DFT results

YSc4InN6 [C2/m]
functional: DFT-LDA
remark: doubtful: it includes the strain energy of another functional's geometry
E_form: -1.83 eV per atom

Cd5ZnS6 [#146], (0001) biaxial strain, ε = -3%
functional: DFT (PBEsol)
strain perpendicular to the (0001) plane: 2.693 %